Calculated properties

compound & case & method & remark & bulk energy difference ΔE, parent phase minus monoclinic (P21/c) phase [meV per cation] \\
\hline
a free-standing (111) film of 3 cation layers cut from polar orthorhombic (Pca21) Hf0.5Zr0.5O2 & polar axis c, Hf and Zr in alternate planes, with 4 H2O taken up on each face per 45 Å² cell & one-shot HSE06 on r2SCAN+rVV10 orbitals and geometries & not checked against measurements & 66.1 \\
a free-standing (011) film of 8 cation layers cut from polar orthorhombic (Pca21) HfO2 & polar axis c, with 4 H2O taken up on each face per 37 Å² cell & PBEsol on r2SCAN+rVV10 geometries & not checked against measurements & 60.0 \\
unsupported 8-cation-layer ZrO2 (011) slab cleaved from the centrosymmetric orthorhombic Pbcn phase & hkl in the 5.0 × 5.6 × 5.2 Å cell setting, 2 H2O/38 Å² adsorbed on each face & r2SCAN on r2SCAN+rVV10 geometries & not checked against measurements & 125.9 \\